Simulation summary

1. orthorhombic Sr2ZnHfS5 (010) surface (Cmc2_1), terminated by a half layer of S over Zn, S, Sr, Sr, S, S and Hf: r2SCAN meta-GGA E_surf 0.64 J m⁻²